First-principles data

When a neutral Se-site vacancy (site 5 of 7) in Te5Se7 [P1, No. 1] (36-atom cell, Se-rich growth conditions) is calculated with PBEsol+D3(BJ) (remark: doubtful: it includes the strain energy of another functional's geometry), the formation energy is 1.31 eV.
When neutral C at an interstitial site in Ti3MoAl8 [Imm2, No. 44] (pure-element reservoirs, 24-atom supercell) is calculated with PET-OMat-S (machine-learned potential), the formation energy is 0.12 eV.
When a neutral Ta-site vacancy (8-fold site) in gamma-Ta5Si3 (32-atom cell, Ta-rich growth conditions) is calculated with PET-OMat-S (machine-learned potential), the formation energy is 1.35 eV.
We ran PBEsol on neutral interstitial Re in hexagonal close-packed Re (pure-element reservoirs, 48-atom supercell) and found that its formation energy is 7.11 eV.
We ran PET-MAD-S 1.6 (machine-learned potential) on a neutral Mo-site vacancy in a sheet of WMoS4 (pure-element reservoirs, 36-atom supercell) and found that its formation energy is 5.90 eV.
When neutral interstitial Si in Si3Ge [Imm2, No. 44] (32-atom cell, Si-rich growth conditions) is calculated with AM05 (remark: doubtful: it includes the strain energy of another functional's geometry), the formation energy is 2.59 eV.
We ran PET-OMat-S (machine-learned potential) on a neutral Ir-site vacancy in CsCl-type IrAl (32-atom cell, Al-rich growth conditions) and found that its formation energy is -0.40 eV.
When a neutral In-site vacancy in orthorhombic InS (32-atom cell, In-rich growth conditions) is calculated with LDA (remark: doubtful: it includes the strain energy of another functional's geometry), the formation energy is 3.44 eV.
When a neutral P antisite on the Sb site (next to 4 Al) in Al3InP2Sb2 [P1, No. 1] (pure-element reservoirs, 32-atom supercell) is calculated with MACE-MPA-0 (machine-learned potential), the formation energy is -0.61 eV.
When a neutral Al-site vacancy in AlCu2GaO4 [P-3m1, No. 164] (pure-element reservoirs, 32-atom supercell) is calculated with PBEsol, the formation energy is 9.58 eV.
When a neutral As antisite on the P site (site 2 of 5) in Ga6P5As [P3m1, No. 156] (pure-element reservoirs, 36-atom supercell) is calculated with r2SCAN (remark: doubtful: it includes the strain energy of another functional's geometry), the formation energy is 0.18 eV.
We ran PBEsol on a neutral Si-site vacancy (next to 2 Ge, 3 Si and 5 W) in W3Ge2Si4 [Fmm2, No. 42] (pure-element reservoirs, 27-atom supercell) and found that its formation energy is 2.52 eV.
We ran MACE-MPA-0 (machine-learned potential) on neutral H at an interstitial site in Sn3GeO8 [Cmmm, No. 65] (pure-element reservoirs, 24-atom supercell) and found that its formation energy is 0.03 eV.
When a neutral Ge antisite on the Sb site in ScGe2SbTe5 [P3m1, No. 156] (pure-element reservoirs, 36-atom supercell) is calculated with rev-vdW-DF2, the formation energy is 0.02 eV.
When a neutral Mg-site vacancy (site 2 of 2) in Mg3Zn2O5 [R-3m, No. 166] (pure-element reservoirs, 40-atom supercell) is calculated with PBEsol, the formation energy is 8.15 eV.
We ran r2SCAN on neutral O at an interstitial site in ReNCl4 [I4, No. 79] (pure-element reservoirs, 24-atom supercell) (remark: doubtful: it includes the strain energy of another functional's geometry) and found that its formation energy is 0.41 eV.
When a neutral Mo-on-Ti antisite in TiMoNi4 [F-43m] (24-atom cell, from the pure elements) is calculated with SevenNet-l3i5 (machine-learned potential), the formation energy is 0.92 eV.
When a neutral F interstitial in LuScSi2O7 [C2] (33-atom cell, from the pure elements) is calculated with PBEsol (remark: doubtful: it includes the strain energy of another functional's geometry), the formation energy is -0.74 eV.
We ran rev-vdW-DF2 on a neutral In interstitial in In2SeS [R3m] (28-atom cell, from the pure elements) (remark: doubtful) and found that its formation energy is 1.56 eV.
When a neutral Hf interstitial in Hf3NbO8 [Pmm2] (24-atom cell, from the pure elements) is calculated with MACE-MPA-0 (machine-learned potential), the formation energy is 4.54 eV.
When a neutral Ga antisite on the Mn site in MnGa4 [Im-3m, No. 229] (30-atom cell, Mn-rich growth conditions) is calculated with PBE, the formation energy is 3.86 eV.
When a neutral As-site vacancy (site 4 of 5) in In4Al2As5Sb [Cm, No. 8] (pure-element reservoirs, 36-atom supercell) is calculated with PET-OMat-S+D3(BJ) (machine-learned potential), the formation energy is 2.39 eV.
We ran PBEsol on a neutral Nb antisite on the Li site in rhombohedral LiNbO3 [R3c, No. 161] (pure-element reservoirs, 40-atom supercell) and found that its formation energy is 2.27 eV.
When a neutral Si antisite on the Ge site (site 3 of 8) in Ge2Si [P3m1, No. 156] (36-atom cell, Si-rich growth conditions) is calculated with PET-OMat-S (machine-learned potential), the formation energy is 0.05 eV.